First-principles data

crystal; space group; theory; remark; result
Lu6Ir7Ga16; Fm-3m; r2SCAN; -; energy above the convex hull of competing phases 72 meV/atom
Sm2Ni2Si2I; P-4m2, no. 115; r2SCAN; -; "energy above the convex hull of competing phases 29 meV/atom; electronic density of states at the Fermi level N(E_F) 0.32 per eV per atom"
Ba7Ta8O24; Pm-3m, no. 221; r2SCAN; -; energy above the convex hull of competing phases 26 meV/atom
Ni18SiSb17; P-62m; r2SCAN; -; energy above the convex hull of competing phases 23 meV/atom
Si4O7Te; P-3, no. 147; r2SCAN; -; energy above the convex hull of competing phases 54 meV/atom
Mg9HgAl4Se16; C2; r2SCAN; -; energy above the convex hull of competing phases 28 meV/atom
CrMoO4; I41md, no. 109; r²SCAN+U; -; energy above the convex hull of competing phases -12 meV/atom
Zr4Si5Se; Cmcm, no. 63; r2SCAN; -; "energy above the convex hull of competing phases 12 meV/atom; electronic density of states at the Fermi level N(E_F) 0.28 per eV per atom"
PbHf24Si7O64; P-42m, no. 111; r2SCAN; -; "energy above the convex hull of competing phases 71 meV/atom; E_coh per atom 7.36 eV/atom"
KBa3Sr4Ir4Ta4O24; P-43m, no. 215; r2SCAN; -; "energy above the convex hull of competing phases 26 meV/atom; electronic density of states at the Fermi level N(E_F) 0.34 per eV per atom"
KTl7U2O10; P1, no. 1; r2SCAN; -; energy above the convex hull of competing phases 14 meV/atom
Eu3Sc4O9; R3, no. 146; r2SCAN; -; energy above the convex hull of competing phases 62 meV/atom
Ti20S21; Pmm2; r²SCAN+D3; -; "energy above the convex hull of competing phases 33 meV/atom; electronic density of states at the Fermi level N(E_F) 0.13 per eV per atom"
HgBe7Te8; Pm; r²SCAN+rVV10; -; energy above the convex hull of competing phases 36 meV/atom
TaGe2; I4/mmm; r2SCAN; -; "energy above the convex hull of competing phases 77 meV/atom; electronic density of states at the Fermi level N(E_F) 0.25 per eV per atom"
B2TeF6; P21; r²SCAN+rVV10; -; energy above the convex hull of competing phases 35 meV/atom
Zr2NbSi2; P4/mbm; r2SCAN; -; "energy above the convex hull of competing phases -12 meV/atom; electronic density of states at the Fermi level N(E_F) 0.36 per eV per atom"
NaSiBO4; Cc, no. 9; r2SCAN; -; energy above the convex hull of competing phases 14 meV/atom
MnO (manganese monoxide); P63/mmc, no. 194; r²SCAN+U; -; energy above the convex hull of competing phases 16 meV/atom
Zr4NbHgCdTlB8; P3m1; r2SCAN; -; "energy above the convex hull of competing phases 64 meV/atom; electronic density of states at the Fermi level N(E_F) 0.25 per eV per atom"
GeMoO4; Cmmm, no. 65; r²SCAN+U; -; energy above the convex hull of competing phases 30 meV/atom
Ba2CeN2; C2/m, no. 12; r²SCAN+rVV10; -; "energy above the convex hull of competing phases 41 meV/atom; electronic density of states at the Fermi level N(E_F) 0.69 per eV per atom"
UHf23CO23N16; Pm; r²SCANh; -; energy above the convex hull of competing phases 62 meV/atom
Sc5Zr11HgB30Bi; P3m1, no. 156; r2SCAN; -; "energy above the convex hull of competing phases 33 meV/atom; electronic density of states at the Fermi level N(E_F) 0.20 per eV per atom"
Cs5As3O10; P41212, no. 92; r²SCAN+rVV10; -; energy above the convex hull of competing phases -17 meV/atom
IrPd4In5; Cmmm; r2SCAN; with spin-orbit coupling; energy above the convex hull of competing phases 37 meV/atom
Cs2HgBe11NiHf12Te12; P1, no. 1; r²SCAN+rVV10; with spin-orbit coupling; energy above the convex hull of competing phases 31 meV/atom
Sn(CO3)2 (stannic carbonate); P21/c, no. 14; r2SCAN; -; energy above the convex hull of competing phases 33 meV/atom
InSnS2Cl; Pnma, no. 62; r²SCAN+rVV10; -; energy above the convex hull of competing phases 23 meV/atom
SrY3Si4; Pmmn, no. 59; r²SCAN+rVV10; -; "energy above the convex hull of competing phases 23 meV/atom; electronic density of states at the Fermi level N(E_F) 0.45 per eV per atom"
TiSn6O8; I-4, no. 82; r²SCAN+rVV10; with spin-orbit coupling; energy above the convex hull of competing phases 85 meV/atom
KCuHfS3; Cmcm, no. 63; r2SCAN; -; energy above the convex hull of competing phases -74 meV/atom